Computed values

* (105) La4Zn2O surface (I4/mmm): r²SCAN+rVV10 surface energy 1.03 J/m2
* VFeCoGa (F-43m): r²SCAN total magnetic moment per atom 0.00 Bohr magnetons per atom